Calculated properties

With r2SCAN ΔSCF on r2SCAN+rVV10 geometries, we obtain for a Cl atom (in Cl5W; bonded to W, and to Si of the surface; one of 2 alike) of reacted WCl6 (split into Cl5W (on Co and Si) and Cl (on Si)) on adsorbate-free CoSi2(111) cut to expose an intact Si-Co-Si sandwich layer (θ = 0.91 nm⁻²) (remark: its lab check passed, but had no case like this; other products may be lower) a binding energy of the Cl 2p3/2 photoemission line (zero at the Fermi level, calibrated using one measured line) of 198.93 eV.
With r2SCAN ΔSCF on r2SCAN+rVV10 geometries, we obtain for a Cl atom (in Cl3Zr; bonded to Zr) of reacted ZrCl4 (split into Cl3Zr (on Ga and O) and Cl (on Ga)) on bare β-Ga2O3 (010) surface (θ = 0.73 nm⁻²) (remark: its lab check passed, but had no case like this; the surface is metastable, as it has a lower form; other products may be lower) a binding energy E_b of the chlorine 2p3/2 level with respect to the vacuum level of the surface without adsorbates (calibrated to one measured line) of 203.66 eV.
Calculations on a Cl atom (in Cl3Ti; bonded to Ti; one of 2 alike) of reacted TiCl4 (split into Cl3Ti (on In and O) and Cl (on In)) on bare (111) slab of bixbyite-phase In2O3 (θ = 0.56 nm⁻²) with r2SCAN ΔSCF on r2SCAN+rVV10 geometries (remark: its lab check passed, but had no case like this; other products may be lower) yield a binding energy E_b of the chlorine 2p3/2 level with respect to the vacuum level of the surface without adsorbates (calibrated to one measured line) of 203.51 eV.
With HSE06 ΔSCF on r2SCAN+rVV10 geometries, we obtain for a Cl atom (bonded to Mo) of intact adsorbed MoO2Cl2 on hydroxylated m-HfO2(-111) termination (per nm²: 2.3 terminal OH, 2.3 μ-OH, 2.3 H2O) (θ = 0.76 nm⁻²) (remark: its lab check passed, but had no case like this; a bond of the surface opens) a binding energy E_b of the chlorine 2p3/2 level with respect to the vacuum level of the surface without adsorbates (calibrated to one measured line) of 203.86 eV.
Calculations on a Cl atom (bonded to Zr; one of 2 alike) of intact adsorbed ZrCl4 on (0001) surface of AlN with three fluorine atoms for every four outermost aluminum atoms (θ = 1.00 nm⁻²) with r2SCAN ΔSCF on r2SCAN+rVV10 geometries (remark: its lab check passed, but had no case like this; the slab has an unscreened polarization field; the slab's own field lowers the top's lines by roughly 0.55 eV against the substrate's; a bond of the surface opens) yield a binding energy E_b of the chlorine 2p3/2 level with respect to the vacuum level of the surface without adsorbates (calibrated to one measured line) of 204.87 eV.
With HSE06 ΔSCF on r2SCAN+rVV10 geometries, we obtain for a Cl atom (bonded to Hf, and to 2 La of the surface) of intact adsorbed HfCl4 on clean h-La2O3(0001) surface (θ = 0.83 nm⁻²) (remark: its lab check passed, but had no case like this; a little less sure, as it converged slowly) a binding energy E_b of the chlorine 2p3/2 level with respect to the vacuum level of the surface without adsorbates (calibrated to one measured line) of 203.42 eV.
With r2SCAN ΔSCF on r2SCAN+rVV10 geometries, we obtain for a Cl atom (in Cl3Si; bonded to Si, and to Ga of the surface) of reacted SiCl4 (split into Cl3Si (on Ga and N) and Cl (on Ga)) on bare GaN(10-10) (coverage 1.01 per nm²) (remark: its lab check passed, but had no case like this; other products may be lower) a binding energy E_b of the chlorine 2p3/2 level with respect to the vacuum level of the surface without adsorbates (calibrated to one measured line) of 205.43 eV.
Calculations on a Cl atom (in CH3AlCl2; bonded to Al, and to Ti of the surface; one of 2 alike) of reacted AlMeCl2 (inserted into a surface bond) on bare C54-TiSi2(001) (coverage 0.64 per nm²) with r2SCAN ΔSCF on r2SCAN+rVV10 geometries (remark: its lab check passed, but had no case like this; the thin slab distorts; the surface is metastable, as it has a lower form; other products may be lower) yield a binding energy of the Cl 2p3/2 photoemission line (zero at the Fermi level, calibrated using one measured line) of 199.20 eV.
Calculations on a Cl atom (bonded to 2 Zn of the surface) of reacted AlMe2Cl (split into C2H6Al (on F, O and Zn) and Cl (on Zn)) on fluorinated wurtzite ZnO(10-10), with 11.9 F per nm² (coverage 0.75 per nm²) with PBEsol ΔSCF on r2SCAN+rVV10 geometries (remark: its lab check passed, but had no case like this; the surface is metastable, as it has a lower form; other products may be lower) yield a binding energy E_b of the chlorine 2p3/2 level with respect to the vacuum level of the surface without adsorbates (calibrated to one measured line) of 205.43 eV.
With PBEsol ΔSCF on r2SCAN+rVV10 geometries, we obtain for a Cl atom (bonded to Hf, and to Si of the surface; one of 2 alike) of intact adsorbed HfCl4 on (100)-oriented Si0.5Ge0.5 with a bare surface (tilted dimers, p(2×2) superstructure) (θ = 0.82 nm⁻²) (remark: its lab check passed, but had no case like this; one random arrangement of the alloy) a binding energy E_b of the chlorine 2p3/2 level with respect to the vacuum level of the surface without adsorbates (calibrated to one measured line) of 204.63 eV.
Calculations on a Cl atom (in ClTi; bonded to Ti) of the adsorbed product of the step O-H* + (O)2TiCl2* → (O)3TiCl* + HCl (earlier: TiCl4 binds at O-H and loses Cl as HCl, then the grafted group loses Cl as HCl to another O-H) on hydroxyl-terminated α-Al2O3(0001) at a bridging OH coverage of 15.3 nm⁻² (θ = 0.73 nm⁻²) with HSE06 ΔSCF on r2SCAN+rVV10 geometries (remark: its lab check passed, but had no case like this; the product may have lower forms) yield a binding energy E_b of the chlorine 2p3/2 level with respect to the vacuum level of the surface without adsorbates (calibrated to one measured line) of 203.00 eV.
Calculations on a Cl atom (in C2H6ClSi; bonded to Si, and to Ti of the surface) of reacted SiMe2Cl2 (split into C2H6ClSi (on Ti) and Cl (on Ti)) on clean TiN(100) surface (θ = 0.86 nm⁻²) with RPBE ΔSCF on r2SCAN+rVV10 geometries (remark: its lab check passed, but had no case like this; other products may be lower) yield a binding energy of the Cl 2p3/2 photoemission line (zero at the Fermi level, calibrated using one measured line) of 199.51 eV.
With r2SCAN ΔSCF on r2SCAN+rVV10 geometries, we obtain for a Cl atom (in Cl3H2NW; bonded to W; one of 3 alike) of the adsorbed product of the step O-WCl4* + NH3 → O-WCl3(NH2)* + HCl (earlier: WCl5 binds at O-H and loses Cl as HCl) on α-cristobalite SiO2(101) with 4.9 single silanols per nm² (coverage 0.61 per nm²) (remark: its lab check passed, but had no case like this; the product may have lower forms) a binding energy E_b of the chlorine 2p3/2 level with respect to the vacuum level of the surface without adsorbates (calibrated to one measured line) of 204.36 eV.
Calculations on a Cl atom (bonded to Si; Cl-Si 2.09 Å; one of 2 alike) of intact adsorbed Si2Cl6 on bare β-Si3N4 (0001) surface (θ = 0.67 nm⁻²) with PBEsol ΔSCF on r2SCAN+rVV10 geometries (remark: its lab check passed, but had no case like this; the surface is metastable, as it has a lower form; partly dissociated, with a bond stretched by over 18%; at best metastable, as a reacted form is lower) yield a binding energy E_b of the chlorine 2p3/2 level with respect to the vacuum level of the surface without adsorbates (calibrated to one measured line) of 204.74 eV.
Calculations on a Cl atom (bonded to 3 Cu of the surface) of the adsorbed product of the step AlCl3 → AlCl2* + Cl* on clean Cu(111) surface (θ = 1.14 nm⁻²) with r2SCAN ΔSCF on r2SCAN+rVV10 geometries (remark: its lab check passed, but had no case like this; the product may have lower forms) yield a binding energy of the Cl 2p3/2 photoemission line (zero at the Fermi level, calibrated using one measured line) of 198.30 eV.
With r2SCAN ΔSCF on r2SCAN+rVV10 geometries, we obtain for a Cl atom (bonded to Si) of intact adsorbed SiMe2Cl2 on (111) surface of iridium with 25% of its fcc hollows occupied by oxygen in a 2×2 superstructure (θ = 0.98 nm⁻²) (remark: its lab check passed, but had no case like this; at best metastable, as a reacted form is lower; the hole is probably overscreened in this small cell) a binding energy of the Cl 2p3/2 photoemission line (zero at the Fermi level, calibrated using one measured line) of 199.75 eV.
Calculations on a Cl atom (in AlCl2; bonded to Al, and to Ta of the surface) of the adsorbed product of the step AlCl3 → AlCl2* + Cl* on bare Ta(110) (coverage 0.81 per nm²) with r2SCAN ΔSCF on r2SCAN+rVV10 geometries (remark: its lab check passed, but had no case like this; the product may have lower forms) yield a binding energy of the Cl 2p3/2 photoemission line (zero at the Fermi level, calibrated using one measured line) of 198.97 eV.
Calculations on a Cl atom (bonded to 3 W of the surface) of reacted SiMe3Cl (split into C3H9Si (on O) and Cl (on W)) on W(110)-(2×1) with 0.5 ML of O in threefold hollow sites (θ = 0.88 nm⁻²) with r2SCAN ΔSCF on r2SCAN+rVV10 geometries (remark: its lab check passed, but had no case like this; other products may be lower) yield a binding energy of the Cl 2p3/2 photoemission line (zero at the Fermi level, calibrated using one measured line) of 199.20 eV.
With PBEsol ΔSCF on r2SCAN+rVV10 geometries, we obtain for a Cl atom (bonded to Mo) of intact adsorbed MoO2Cl2 on bare diamond(100), with symmetric dimers (2×1) (coverage 0.99 per nm²) (remark: its lab check passed, but had no case like this; partly dissociated, with a bond stretched by over 18%) a binding energy E_b of the chlorine 2p3/2 level with respect to the vacuum level of the surface without adsorbates (calibrated to one measured line) of 203.60 eV.
With HSE06 ΔSCF on r2SCAN+rVV10 geometries, we obtain for a Cl atom (in CH3AlCl; bonded to Al, and to Zr of the surface) of the adsorbed product of the step O-H* + AlMe2Cl → O-AlMeCl* + CH4 on hydroxylated monoclinic ZrO2(-111) surface (4.5 bridging OH/nm²) (θ = 0.75 nm⁻²) (remark: its lab check passed, but had no case like this; the product may have lower forms) a binding energy E_b of the chlorine 2p3/2 level with respect to the vacuum level of the surface without adsorbates (calibrated to one measured line) of 204.01 eV.
With RPBE ΔSCF on r2SCAN+rVV10 geometries, we obtain for a Cl atom (in Cl3MoO; bonded to Mo, and to Rh of the surface; one of 2 alike) of the adsorbed product of the step MoOCl4 → MoOCl3* + Cl* on clean Rh(111) surface (θ = 1.01 nm⁻²) (remark: its lab check passed, but had no case like this; the product may have lower forms) a binding energy of the Cl 2p3/2 photoemission line (zero at the Fermi level, calibrated using one measured line) of 198.48 eV.